Simulation summary

- vacuum-separated Hf0.5Zr0.5O2 (101) slab containing 8 cation planes and constructed from the non-centrosymmetric orthorhombic structure (space group Pca2_1), c-axis polarization, alternating hafnium and zirconium planes, H2O uptake of 2 per 37 Å² per side: PBEsol on r2SCAN+rVV10 geometries (remark: not checked against measurements; it may have no barrier to the lower form; sensitive to the arrangement of H; only metastable) vacuum-level shift on going from the negatively to the positively polarised face -2.76 eV